Calculated properties

formula	space group	case	method	result
HfVO4	P-4m2	on the lattice of HfSnO4	DFT (PBEsol)	mean distance to the nearest neighbour 1.993 Å; mean distance from the V site to its 4 nearest neighbours 1.968 Å
ordered PbZr₀.₅Ti₀.₅O₃	I4mm, No. 107	-1% uniaxial deformation along [100]	DFT (PBE)	volume 14 Å³/atom
Ti₂NbMoC₄	R3m, No. 160	-	DFT-LDA	calculated band gap 0.0 eV
YSc2N3	C2/m	+1% biaxial strain in the (001) plane	r2SCAN meta-GGA	lowest optical phonon at the zone centre (negative if imaginary) 153.4 cm⁻¹
MgFeO₃	R3̄, No. 148	-	LAK	net magnetic moment 0.4 μB/atom
Mn₂PtPd₅	P4/mmm, No. 123	-	WC	calculated band gap 0.0 eV
ordered ReS₁.₅Se₀.₅	P3m1, No. 156	constrained to the W₂S₃Se lattice	PBE+D3(BJ)	net magnetic moment 0.0 μB/atom
CsMoF3	Pm-3m	-	r2SCAN meta-GGA	net magnetic moment 0.8 μB/atom